Computed values

We ran RPBE + transition-state theory with r2SCAN vibrations on Pt2Si (I4/mmm) (stoichiometric crystal) (remark: the same calculation in r2SCAN missed its lab check on diffusion in compounds; a lower path may exist) and found that its Arrhenius activation energy at 300 °C of the net-transport (not tracer) diffusivity of Si (in the basal plane) is 3.01 eV, its log10 of the net-transport (not tracer) diffusivity of Si in cm²/s at 100 °C (in the basal plane) is -42.6, its log10 of the net-transport (not tracer) diffusivity of Si in cm²/s at 300 °C (in the basal plane) is -28.5 and its log10 of the net-transport (not tracer) diffusivity of Si in cm²/s at 400 °C (in the basal plane) is -24.5.

When Ni₂Si (Pnma) (stoichiometric crystal) is calculated with RPBE + transition-state theory with r2SCAN vibrations (remark: the same calculation in r2SCAN missed its lab check on diffusion in compounds; a lower path may exist), the Arrhenius activation energy at 300 °C of the net-transport (not tracer) diffusivity of Si (along c) is 2.49 eV, the log10 of the net-transport (not tracer) diffusivity of Si in cm²/s at 100 °C (along c) is -35.9, the log10 of the net-transport (not tracer) diffusivity of Si in cm²/s at 300 °C (along c) is -24.1 and the log10 of the net-transport (not tracer) diffusivity of Si in cm²/s at 400 °C (along c) is -20.9.

When TiSi (Pnma) (0.2 at.% excess Si) is calculated with r2SCAN + transition-state theory with r2SCAN vibrations (remark: this method missed its lab check on diffusion in compounds; leaves out a mechanism that could be faster; a lower path may exist), the Arrhenius activation energy at 300 °C of the net-transport (not tracer) diffusivity of Si (along c) is 2.93 eV, the log10 of the net-transport (not tracer) diffusivity of Si in cm²/s at 100 °C (along c) is -44.9, the log10 of the net-transport (not tracer) diffusivity of Si in cm²/s at 300 °C (along c) is -31.1, the log10 of the net-transport (not tracer) diffusivity of Si in cm²/s at 400 °C (along c) is -27.3, the prefactor of the net-transport (not tracer) diffusivity of Si (along c) is 4e-06 cm²/s and the activation volume of the net-transport (not tracer) diffusivity of Si (along c) is 1.46 atomic volumes.

We ran RPBE + transition-state theory with r2SCAN vibrations on LuSi (Cmcm) (stoichiometric crystal) (remark: the same calculation in r2SCAN missed its lab check on diffusion in compounds; a lower path may exist) and found that its Arrhenius activation energy at 300 °C of the net-transport (not tracer) diffusivity of Si (along b) is 4.48 eV, its log10 of the net-transport (not tracer) diffusivity of Si in cm²/s at 100 °C (along b) is -59.7, its log10 of the net-transport (not tracer) diffusivity of Si in cm²/s at 300 °C (along b) is -38.6 and its log10 of the net-transport (not tracer) diffusivity of Si in cm²/s at 400 °C (along b) is -32.8.